With r²SCAN, we obtain for Ni1 V1 (space group Pmma, #51) a real dielectric function ε1(633 nm) of 6.6 and an imaginary relative permittivity (2nk) at 633 nm of 32. Calculations on Al1 Ca2 Ga3 Pt4 (space group P4̄m2, #115) with r²SCAN yield a real dielectric function ε1(633 nm) of -13 and an imaginary relative permittivity (2nk) at 633 nm of 16. With r²SCAN, we obtain for Ca1 Ga2 Mg6 (space group P4/mmm, #123) a real dielectric function ε1(633 nm) of -21 and an imaginary relative permittivity (2nk) at 633 nm of 21. Calculations on Ge2 La1 Mn1 Nb1 (space group I4̄m2, #119) with r²SCAN yield a real dielectric function ε1(633 nm) of 9.5 and an imaginary relative permittivity (2nk) at 633 nm of 18. With r²SCAN, we obtain for BaLaAg2 (space group Pmn21) a real dielectric function ε1(633 nm) of -3.3 and an imaginary relative permittivity (2nk) at 633 nm of 10. Calculations on Fe1 Mn4 V3 (space group P4/mmm, #123) with r²SCAN yield a real dielectric function ε1(633 nm) of 6.2 and an imaginary relative permittivity (2nk) at 633 nm of 17. Calculations on CeRh3B (space group Pm-3m) with r²SCAN yield a real dielectric function ε1(633 nm) of 18 and an imaginary relative permittivity (2nk) at 633 nm of 31. Calculations on La5CoAu2 (space group Pbam) with r²SCAN yield a real dielectric function ε1(633 nm) of -6.5 and an imaginary relative permittivity (2nk) at 633 nm of 20. With r²SCAN, we obtain for Al8 Mo1 Rh2 (space group Immm, #71) a real dielectric function ε1(633 nm) of 12 and an imaginary relative permittivity (2nk) at 633 nm of 14. With r²SCAN, we obtain for In1 Pt5 Sb1 (space group P4/mmm, #123) a real dielectric function ε1(633 nm) of -7.8 and an imaginary relative permittivity (2nk) at 633 nm of 35. Calculations on Mn5 P2 Si1 (space group Immm, #71) with r²SCAN yield a real dielectric function ε1(633 nm) of 0.20 and an imaginary relative permittivity (2nk) at 633 nm of 19. With r²SCAN, we obtain for Cu1 Ge1 Tb1 (space group P6₃mc, #186) a real dielectric function ε1(633 nm) of -7.3 and an imaginary relative permittivity (2nk) at 633 nm of 22. Calculations on Bi1 Ni4 Sc1 (space group F4̄3m, #216) with r²SCAN yield a real dielectric function ε1(633 nm) of -4.0 and an imaginary relative permittivity (2nk) at 633 nm of 38. Calculations on Sr3Rh3Sn (space group Cmcm) with r²SCAN yield a real dielectric function ε1(633 nm) of -0.91 and an imaginary relative permittivity (2nk) at 633 nm of 18. Calculations on Mg5CuZn4 (space group P4/mmm) with r²SCAN yield a real dielectric function ε1(633 nm) of -31 and an imaginary relative permittivity (2nk) at 633 nm of 10. Calculations on Al1 Ga2 Pd5 (space group Pbam, #55) with r²SCAN yield a real dielectric function ε1(633 nm) of -7.4 and an imaginary relative permittivity (2nk) at 633 nm of 17. With r²SCAN, we obtain for LuZrGe4 (space group Amm2) a real dielectric function ε1(633 nm) of -1.1 and an imaginary relative permittivity (2nk) at 633 nm of 22. Calculations on Mo4 Sc3 (space group I4/mmm, #139) with r²SCAN yield a real dielectric function ε1(633 nm) of 4.7 and an imaginary relative permittivity (2nk) at 633 nm of 25. Calculations on La1 Pd2 Zn2 (space group C2/m, #12) with r²SCAN yield a real dielectric function ε1(633 nm) of -7.3 and an imaginary relative permittivity (2nk) at 633 nm of 13. Calculations on N1 P3 S3 Y8 (space group R3̄m, #166) with r²SCAN yield a real dielectric function ε1(633 nm) of 0.04 and an imaginary relative permittivity (2nk) at 633 nm of 3.6. With r²SCAN, we obtain for HfCuGaGe (space group P4/nmm) a real dielectric function ε1(633 nm) of -3.8 and an imaginary relative permittivity (2nk) at 633 nm of 14. Calculations on Ag1 Pd6 Se8 (space group R3̄, #148) with r²SCAN yield a real dielectric function ε1(633 nm) of -1.4 and an imaginary relative permittivity (2nk) at 633 nm of 19. With r²SCAN, we obtain for Mg3 Sc2 (space group R3̄m, #166) a real dielectric function ε1(633 nm) of -15 and an imaginary relative permittivity (2nk) at 633 nm of 17. Calculations on Pd6 Pt5 Sn1 (space group Cmmm, #65) with r²SCAN yield a real dielectric function ε1(633 nm) of -16 and an imaginary relative permittivity (2nk) at 633 nm of 20.